Computed values

Calculations on (1,3-cyclohexadiene)(p-cymene)ruthenium adsorbed on amorphous Si3N4 with 4.3 NH2 and 4.3 NH per nm² (1.16 nm² cell) with r²SCAN+rVV10 (remark: one patch of a glass that a learned potential made; the slab has a lower form) yield a change in the cell's dipole moment on adsorption (positive if its positive end points outward) of -0.12 e Å, a zero-point correction to the adsorption energy of 0.02 eV and a harmonic entropy of adsorption (250 °C, 1 bar) of -200 J/(mol K).
Calculations on methanesulfonic acid adsorbed on methylated amorphous SiO₂ as a model for SiOCH, with 2.8 Si–CH₃ nm⁻² and 1.4 OH nm⁻² (1.45 nm² cell) with r²SCAN+rVV10 (remark: one patch of a glass that a learned potential made; the slab may have a lower form) yield a change in the cell's dipole moment on adsorption (positive if its positive end points outward) of -0.46 e Å, a zero-point correction to the adsorption energy of 0.05 eV and a harmonic entropy of adsorption (250 °C, 1 bar) of -183 J/(mol K).